When monoclinic HfSi2O6 (C2/c) is calculated with DFT-r2SCAN, the average self-force constant of Hf is 444 N/m, the average self-force constant of Si is 741 N/m and the average self-force constant of O is 348 N/m.
We ran DFT-r2SCAN on tetragonal BaAu2O4 (I41/a) (at a temperature of 300 K) and found that its κL,a is 11 W/m·K, its lattice thermal conductivity κl in the b direction is 11 W/m·K and its c-axis lattice thermal conductivity is 13 W/m·K.
When Gd2NCl3 (Pbcn) is calculated with DFT-r2SCAN, the average phonon frequency of the Gd atoms is 121 1/cm, the average phonon frequency of the N atoms is 473 1/cm and the average phonon frequency of the Cl atoms is 161 1/cm.
We ran DFT-r2SCAN on triclinic Li3Al(BO3)2 (P-1) (at a temperature of 600 K) and found that its 3rd-order/2nd-order force ratio in percent for thermal displacements with classical statistics is 20, its percent of heat-carrying phonon scattering due to four-phonon processes is 21 and its off-diagonal contribution to lattice thermal conductivity in percent is 33.